Within WC, Cs₂KAlCl₆ (#225) is found to have a theoretical smallest direct gap of 4.594 eV. Within r2SCAN, SrPdRuGe₂ (#119) is found to have a ρ(300 K) of 18.1 uOhm cm. TiHfWC₃ (#44) was studied in r2SCAN, where its formation enthalpy equals -0.73 eV/atom. Within PET-MAD-S 1.6 (machine-learned potential), GaAl₃N₃As (#8) is found to have a formation enthalpy of -0.82 eV/atom. KNaSb2O4 (C2) was studied in PBE0 (remark: doubtful: it includes the strain energy of another functional's geometry), where its KSbO₂–NaSbO₂ mixing energy (C2/c endmembers as reference) equals 8.465 meV per atom. CuHg₂InTe₄ (#8) was studied in PBEsol, where its lowest Γ-point phonon frequency excluding acoustic modes (imaginary reported as negative) equals 20.12 1/cm. Hf6Sc2In (Immm) was studied in r2SCAN, where its ρ equals 10.51 g cm⁻³, its average nearest-neighbor distance equals 3.136 angstrom, its unit-cell parameter a equals 4.369 angstrom, its unit cell dimension b equals 9.571 angstrom, its lattice parameter c equals 9.637 angstrom and its mean separation ⟨d⟩ between scandium and its 12 closest neighbors equals 3.168 angstrom. Within r2SCAN, YZn₂Ge (#123) is found to have a lowest Γ-point phonon frequency excluding acoustic modes (imaginary reported as negative) of 56.77 1/cm. Within r2SCAN, barium aluminum niobate (#225) is found to have a formation enthalpy of -3.23 eV/atom. Within PBEsol, Cu₂SiSe₃ (#9) is found to have a formation enthalpy of -0.27 eV/atom. InGa₃As₂Sb₂ (#160) (-1.5% isotropic strain within the (112̄0) plane) was studied in HSE06, where its cell volume per atom equals 26.8 A^3/atom. V5Ni (Cmmm) was studied in r2SCAN, where its density of states N(E) averaged over approximately EF ± 0.2 eV equals 1.083 states/eV per atom.